{"formula": "CoRuZrGe", "sg": "F-43m, No. 216", "xc": "PBEsol", "formation enthalpy [eV per atom]": -0.48}
{"formula": "SrHOBr", "sg": "P6_3mc, No. 186", "xc": "mBEEF", "harmonic average of the effective mass of holes over crystal directions [m₀]": 1.530}
{"formula": "elpasolite GaKCs2F6", "xc": "MN15-L", "effective mass of electrons [m₀]": 0.45}
{"formula": "ordered Ga0.4Al0.6P", "sg": "Cm, No. 8", "xc": "SCAN+rVV10", "remark": "doubtful: it includes the strain energy of another functional's geometry", "formation enthalpy [eV per atom]": -0.62}
{"formula": "Pt2Nb5", "sg": "I4/mmm, No. 139", "xc": "HSEsol", "atomic volume [Å3/atom]": 16.8}
{"formula": "Pb2ScPO6", "sg": "P4/mmm, No. 123", "xc": "PET-OMat-S (machine-learned potential)", "atomic volume [Å3/atom]": 12.4}
{"formula": "SnMg4SiO8", "sg": "P3m1, No. 156", "xc": "PBEsol", "formation enthalpy [eV per atom]": -2.46}
{"formula": "CsH3Cu2S2O10", "sg": "C2/m, No. 12", "xc": "SevenNet-0 (machine-learned potential)", "remark": "without LO-TO splitting", "top zone-centre optical mode [cm-1]": 3655}
{"formula": "beta-molybdenum digermanide", "case": "-0.8% uniaxial deformation along [110]", "xc": "TM", "electronic DOS in a window of about ±0.2 eV centered on the Fermi energy [states/eV per atom]": 0.204, "average Fermi velocity [10⁵ m/s]": 4.172, "ΔE vs. the undeformed cell [meV atom⁻¹]": 1.381, "σ_uniaxial (tensile > 0) [GPa]": -3.317}
{"formula": "Sb2AsTe", "sg": "C2/m, No. 12", "xc": "PET-MAD-S 1.6 (machine-learned potential)", "remark": "doubtful", "K_0 [GPa]": 60}
{"formula": "C12H6N2O2S2", "sg": "P2_1/c, No. 14", "xc": "HSE06+D3(BJ)", "remark": "doubtful", "harmonic average of the effective mass of holes over crystal directions [m₀]": 8.886}
{"formula": "PdGeO3", "sg": "C2/m", "xc": "r2SCAN+rVV10", "atomic volume [Å3/atom]": 12.0}
{"formula": "Li2SiTeO6", "sg": "R3", "xc": "PBEsol", "harmonic average of the effective mass of holes over crystal directions [m₀]": 3.091, "G_VRH [GPa]": 42.12, "E_VRH [GPa]": 109.7, "elastic constant C11 [GPa]": 298.8, "elastic constant C12 [GPa]": 108.7}
{"formula": "Sn4K2SeS7", "sg": "P1, No. 1", "case": "(010) biaxial strain, ε = +2%", "xc": "r2SCAN", "effective mass of electrons [m₀]": 0.76}
{"formula": "RbCl3", "sg": "R-3m, No. 166", "xc": "HSE06", "calculated direct band gap [eV]": 4.246}
{"formula": "CoIr", "sg": "I4_1/amd, No. 141", "xc": "LDA", "net spin moment [μB per atom]": 0.29}
{"formula": "MnIrPt6", "sg": "I4/mmm", "case": "-1.2% biaxial strain in the (001) plane", "xc": "HISS", "calculated band gap [eV]": 0.00}
{"formula": "PtNiSr3O6", "sg": "R-3c, No. 167", "xc": "PET-OMat-S (machine-learned potential)", "atomic volume [Å3/atom]": 13.9}
{"formula": "tantalum(IV) telluride", "sg": "R3m, No. 160", "case": "at 6 GPa", "xc": "r2SCAN+rVV10", "electronic DOS in a window of about ±0.2 eV centered on the Fermi energy [states/eV per atom]": 0.786, "average Fermi velocity [10⁵ m/s]": 3.014}
{"formula": "Cd2Hg2S3Se", "sg": "Pmm2, No. 25", "xc": "TASK", "effective mass of electrons [m₀]": 0.13}
{"formula": "GaIn3TeSe2S", "sg": "P2/m, No. 10", "case": "+1.5% [100]/[010] shear strain", "xc": "HSE06+D3", "calculated direct band gap [eV]": 1.191, "ΔE vs. the undeformed cell [meV atom⁻¹]": 0.508, "shear stress σ_s [GPa]": 0.369}
{"formula": "Zn4HgMg3Se8", "sg": "P3m1, No. 156", "case": "-3% biaxial (0001) strain at constant perpendicular cell length", "xc": "PET-MAD-S 1.6 (machine-learned potential)", "ΔE vs. the undeformed cell [meV atom⁻¹]": 17.99, "average in-plane stress (tensile positive) [GPa]": -4.095}
{"formula": "Sn4AuPd", "sg": "P4/mmm, No. 123", "xc": "MS-B86bl", "formation enthalpy [eV per atom]": -0.32}
{"formula": "Nb2B3", "sg": "Cmcm, No. 63", "xc": "r2SCAN", "formation enthalpy [eV per atom]": -0.82}